1. ScRhO3 (Ibca): HSEsol calculated minimum direct band gap 2.28 eV, calculated Eg (with SOC) 2.29 eV, mass per unit volume 5.92 g/cm³, formation energy ΔEcp relative to the most competing phases 84 meV per atom